First-principles data

According to r²SCAN, Sr2ZnIrO6 in I4/m has an average on-site IFC (Sr) of 94 N/m, an average on-site IFC (Zn) of 133 N/m, an average on-site IFC (Ir) of 728 N/m and an average on-site IFC (O) of 180 N/m. According to r2SCAN + spin-orbit coupling, electrons in the conduction band of CaBe2P2 in P-3m1 (remark: The undoped crystal's own electrons and holes change the coefficient by 10 μV/K or more up to 10¹⁸ per cm³ at 900 K, and the second set's often at heavier doping and lower temperature too. Those values hang on the gap, and on giving electrons and holes the same relaxation time. r2SCAN usually makes a gap too narrow. HSE06 gives these bands a gap of 1.36 eV) has a Seebeck coefficient (1e+18 cm⁻³ doping, 300 K) of -611 uV/K, a Seebeck coefficient (1e+19 cm⁻³ doping, 300 K) of -413 uV/K, a Seebeck coefficient (1e+20 cm⁻³ doping, 300 K) of -219 uV/K and a Seebeck coefficient (1e+21 cm⁻³ doping, 300 K) of -58 uV/K.